Calculations on a C interstitial in α-Al₂O₃ (M_tot = 0 μ_B at q = 0, M_tot = 1 μ_B at q = -1) with HISS (remark: a lower electronic state was found; such values missed their lab check) yield a Franck–Condon relaxation energy in charge state 0 after a vertical transition from charge state -1 of 1.86 eV, a Huang–Rhys factor on the q = 0 potential energy surface, starting from the q = -1 structure of 32, a 1D effective phonon energy ħΩ, charge 0, 0/-1 CCD of 52 meV, a Franck–Condon relaxation energy in charge state -1 after a vertical transition from charge state 0 of 1.82 eV, a Huang–Rhys factor on the q = -1 potential energy surface, starting from the q = 0 structure of 30 and a 1D effective phonon energy ħΩ, charge -1, 0/-1 CCD of 55 meV. With PBE0-D3(BJ)//ωB97X-D3(BJ), we obtain for the gas-phase dissociation TiCp(NMe2)3 → Ti(NMe2)3 + Cp (remark: not checked against measurements) a bond dissociation energy at 0 K of 3.27 eV. With PBEsol on r2SCAN+rVV10 geometries, we obtain for a freestanding HfO₂ membrane with (111) faces and 5 cation layers, derived from the polar oIII polymorph (Pca2_1) (polar axis along c, 1 O per surface replaced by 2 Cl each, per 45 Å² cell) (remark: not checked against measurements) an energy of the parent bulk crystal relative to the bulk monoclinic (P21/c) phase of 60.0 meV per cation and a vacuum level difference between the polar faces (positive minus negative) of -1.87 eV. With scalar-relativistic ωB97M-V, we obtain for a neutral Ca atom interacting with a neutral Bi atom in vacuum (state: lowest found, energy reference: free atoms) (remark: not checked against measurements) an interatomic potential energy U(r) at r = 0.7 Å of 769.0 eV, an interatomic potential energy U(r) at r = 0.8 Å of 473.6 eV, an interatomic potential energy U(r) at r = 0.9 Å of 305.6 eV and an interatomic potential energy U(r) at r = 1 Å of 203.9 eV. Calculations on one Al solute atom at a substitutional site 1.7 Å under the FM Ni(100) surface with RPBE on rescaled rev-vdW-DF2 geometries (remark: the same calculation in rev-vdW-DF2 missed its lab check on pure metals) yield a substitution energy ΔE_sub (Al source: solid Al, Ni sink: bulk ferromagnetic Ni) of -1.50 eV and an impurity segregation energy, E(this site) − E(same site type 5.2 Å deep) of 0.02 eV. With HSE06 on r2SCAN geometries, we obtain for a Ga atom (bonded to 5 O; to 4 O without the defect; 2.65 Å from the defect) at interstitial H (charge -1; as a hydroxyl; nearest metals Ga at 2.6 Å, Zn at 2.6 Å, Ga at 2.7 Å, Zn at 2.7 Å and In at 3.0 Å) in InGaZnO₄ (amorphous, quench rate = 270 K/ps) (remark: such values missed their lab check; a learned potential made the glass; it may ionize in a larger cell; metals trap two of the electrons, and in HSE06 such forms are almost never as stable as charge +1; includes a lasting rearrangement of the glass; the sign means little, as η is near 1) a ⁷¹Ga NMR quadrupolar coupling parameter C_Q of 9.9 MHz. Calculations on one HF molecule in a-C:H with a hydrogen content of 36 at.% (simulation cell C₉₆H₅₄) (at the bottleneck of one cell, ring of 26 C atoms, centered 1.44 Å from the nearest atom of the unperturbed glass, shortest H–C distance 1.64 Å) with r2SCAN+rVV10 (remark: the glass is a bond-switching model) yield a diffusion jump length λ of 5.5 Å, a maximum host-atom displacement between the endpoints of the migration step of 0.1 Å, a single-jump Ea from the less stable side (coarser settings) of 1.20 eV and an ETS − E(deeper site) for that single hop at coarser settings of 1.27 eV. Calculations on Sn(NMe2)4 adsorbed on Ge(100)-(2×1), with one Cl on each dimer atom (coverage 0.78 per nm², reacted: split into SnC6H18N3Cl (with Cl from the surface, unbound) and C2H6N (on Ge), 1 Sn-N bond opened) with RPBE-D3//r2SCAN+rVV10 (remark: not checked against measurements; other products may be lower) yield an energy change on reactive adsorption of the gas-phase molecule (negative if exothermic) of -1.13 eV. Calculations on monoclinic (P21/c) HfO2 with Sc on 6.25% of the cation sites and compensating vacancies on 1.56% of the O sites (clamped to the polar phase's (001) plane at -1% biaxial strain, in its own lowest orientation, one quasi-random Hf30Sc2O63 cell) with r2SCAN+rVV10 yield a calculated density of 9.957 g/cm^3 and an effective polar phonon wavenumber of 358 cm⁻¹. Calculations on β-brass (CuZn) (r2SCAN-relaxed structure) with LAK + Boltzmann transport with a constant mean free path (remark: the same calculation in r2SCAN missed its lab check) yield a low-field ordinary Hall constant at 295 K (positive if hole-like) of 0.473 ×10⁻¹⁰ m³/C. Calculations on the dissociation of adsorbed CCN to adsorbed CN and C on the Ru/Si termination of CsCl-type RuSi(110) with optB88-vdW//rev-vdW-DF2 (remark: not checked against measurements) yield a reaction energy relative to isolated adsorbed species, without coadsorbate interactions of 0.31 eV. With ωB97M-V/SMD//B3LYP-D4 with no outer waters, we obtain for [Zn(NH₃)₂(H₂O)₄]2+ in water (singlet state, octahedral geometry) an IAO partial charge of Zn of 1.55 e, an avg. IAO charge per bound NH3 of 0.11 e, an average IAO charge per water ligand of 0.06 e and a partial charge on the most positive H atom from intrinsic atomic orbital analysis of 0.431 e. Calculations on a short-circuited Mo(110)/wurtzite Al₀.₆₇Sc₀.₃₃N(0001)/Mo(110) capacitor (8 cation planes thick, ordered alloy with zigzag chains of the rarer cation, bcc Mo strained to fit the film, abrupt single-domain model, with 1 N added for each outermost cation at its top interface, at the bottom electrode) with r2SCAN+rVV10 (remark: this method missed its lab check; an electrode reconstructed; includes any change in the interface's bonding) yield a ΔΦB for electrons (P away from electrode − P toward electrode) of -0.19 eV, a thick-film-scaled ΔΦB for electrons (P away from electrode − P toward electrode) of -0.19 eV and an effective charge-screening length l_eff of -0.008 Å. Calculations on interstitial He at the intrinsic stacking fault on (111) in InP in F-43m (charge 0) with r2SCAN (VASP) yield a net atomic charge of He from Bader analysis, lowest-energy site in the fault of -0.1 e, a distance from He to its nearest In neighbour at the most energetically favourable site in the fault of 2.751 Å, a Bader charge of He far from the fault of -0.1 e, a minimum He–In distance far from the fault plane of 2.627 Å and a relaxation volume far from the fault of 3.1 Å³. With DD-RSH-CAM, we obtain for a Ti-for-Nb substitution in B-Nb₂O₅ in #15 a nearest-neighbour Ti–O distance, charge state +3 of 1.78 Å, a titanium displacement from the lattice site in the +3 charge state of 0.49 Å, a nearest-neighbour Ti–O distance, charge state +2 of 1.83 Å, a titanium displacement from the lattice site in the +2 charge state of 0.55 Å, a nearest-neighbour Ti–O distance, charge state -1 of 1.73 Å and a titanium displacement from the lattice site in the -1 charge state of 0.04 Å. With r2SCAN+rVV10, we obtain for BuOH adsorbed on TiN(111), with a full layer of NH in the places of the next N (coverage 1.08 per nm², intact) (remark: an idealized termination) a min. d(H···N), H-bond with the adsorbed molecule's O-H as the donor of 2.16 Å, a maximum adsorption-induced O–H bond length change of 0.013 Å and a largest change in C-C bond length on adsorption of 0.011 Å.